## ZnRh₂O₄ spinel
TASK results
calculated TASK lowest direct band gap minus fundamental band gap: 0.00 eV

## Li4SnS4 (C2/c)
TASK results
calculated TASK lowest direct band gap minus fundamental band gap: 0.00 eV

## CsLuZn3Te5 (R3m)
TASK results
calculated TASK lowest direct band gap minus fundamental band gap: 0.19 eV

## tetragonal SrAl₂ThO₆ (P4/mmm, no. 123)
TASK results
calculated TASK lowest direct band gap minus fundamental band gap: 0.00 eV